[PBEsol+SOC] TiCo5S6 (P-31m): mean density of states in a window of roughly ±0.4 eV centred on EF = 0.882 states/eV per atom
[r²SCAN+SOC] trigonal Ti₅NbN₆ (P-3m1): mean density of states in a window of roughly ±0.4 eV centred on EF = 0.425 states/eV per atom
[rVV10] trigonal Ti₃PtSe₈ (P-3m1), lattice fixed to that of Hf₃PtSe₈: mean density of states in a window of roughly ±0.4 eV centred on EF = 0.528 states/eV per atom
[OFR2] tetragonal PdCuSn₄ (P4/mmm): mean density of states in a window of roughly ±0.4 eV centred on EF = 0.407 states/eV per atom
[DFT-HSE06] monoclinic TiW₃ (C2/m): mean density of states in a window of roughly ±0.4 eV centred on EF = 0.575 states/eV per atom
[AM05] Hf3Fe2Ni (P4/mmm): mean density of states in a window of roughly ±0.4 eV centred on EF = 0.791 states/eV per atom
[r²SCAN+rVV10] cubic CrSe₂ (Pa-3): mean density of states in a window of roughly ±0.4 eV centred on EF = 0.352 states/eV per atom, spin polarisation near the Fermi level = 37.55 %, maximum local spin moment = 2.806 μB
[DFT-PBEsol] orthorhombic HfMn₂Cu₂Zn (Imm2): mean density of states in a window of roughly ±0.4 eV centred on EF = 0.845 states/eV per atom, GH = 78.75 GPa, aggregate Young's modulus Y (VRH) = 205.7 GPa, max. Γ phonon freq. (computed cell) = 359.8 cm^-1, Hill-averaged Poisson ratio = 0.306, longitudinal wave speed cL in a polycrystal = 5.250 km s⁻¹
[DFT-HSE06] trigonal Zr₅VN₆ (P-3m1) (remark: not the ground state; doubtful): mean density of states in a window of roughly ±0.4 eV centred on EF = 0.345 states/eV per atom
[DFT (LDA)] NiRhCu8 (P2/m): mean density of states in a window of roughly ±0.4 eV centred on EF = 0.563 states/eV per atom
[DFT (LDA)] cubic MgMo₂O₄ (Fd-3m), external pressure of 12 GPa: mean density of states in a window of roughly ±0.4 eV centred on EF = 0.430 states/eV per atom
[DFT-PBEsol] A15 Mo₃Ge (Pm-3n): mean density of states in a window of roughly ±0.4 eV centred on EF = 0.478 states/eV per atom, GH = 130.4 GPa, aggregate Young's modulus Y (VRH) = 334.9 GPa, elastic stiffness c11 = 471.9 GPa, elastic stiffness c12 = 152.6 GPa, elastic stiffness c44 = 113.8 GPa
[DFT-HSE06] rhombohedral Ge₃SbGaTe₆ (R3m): mean density of states in a window of roughly ±0.4 eV centred on EF = 0.261 states/eV per atom
[TM] monoclinic Ta₂Nb₄Mo₃W₃ (Cm): mean density of states in a window of roughly ±0.4 eV centred on EF = 0.767 states/eV per atom
[DFT-HSE06] monoclinic LaYSbSe (P2/m): mean density of states in a window of roughly ±0.4 eV centred on EF = 0.360 states/eV per atom, GH = 38.12 GPa, aggregate Young's modulus Y (VRH) = 96.05 GPa, max. Γ phonon freq. (computed cell) = 182.7 cm^-1, ΔH_mix relative to La₂SbSe (R-3m) and Y₂SbSe (R-3m) = 36.35 meV/atom, Hill-averaged Poisson ratio = 0.260
[SCAN] trigonal Hg₂Sn₄Se₅Te (P3m1): mean density of states in a window of roughly ±0.4 eV centred on EF = 0.364 states/eV per atom
[DFT-PBEsol] monoclinic Al₃AsTe₂ (C2/m): mean density of states in a window of roughly ±0.4 eV centred on EF = 0.265 states/eV per atom, max. Γ phonon freq. (computed cell) = 303.2 cm^-1
[optB86b-vdW] rhombohedral HfZrTiTe₆ (R3): mean density of states in a window of roughly ±0.4 eV centred on EF = 0.466 states/eV per atom
[DFT (LDA)] tetragonal Sc₄Au₆CuAg (I4mm): mean density of states in a window of roughly ±0.4 eV centred on EF = 0.363 states/eV per atom
[DFT-HSE06] La2Cu (Pnnm) (remark: doubtful: it relaxed to a cell whose proportions differ from the given one's by over 8%): mean density of states in a window of roughly ±0.4 eV centred on EF = 1.139 states/eV per atom, max. Γ phonon freq. (computed cell) = 158.4 cm^-1
[rev-vdW-DF2] orthorhombic LaCuAl₃ (Fmm2): mean density of states in a window of roughly ±0.4 eV centred on EF = 0.306 states/eV per atom
[DFT (LDA)] rhombohedral Sc₂MoAl₃ (R-3m): mean density of states in a window of roughly ±0.4 eV centred on EF = 0.728 states/eV per atom
[LAK] cubic AuS₂ (Pa-3): mean density of states in a window of roughly ±0.4 eV centred on EF = 0.414 states/eV per atom
[r²SCAN+SOC] tetragonal ZrSc₇Bi₄ (I-42m), lattice fixed to that of ZrSc₇Sb₄: mean density of states in a window of roughly ±0.4 eV centred on EF = 0.795 states/eV per atom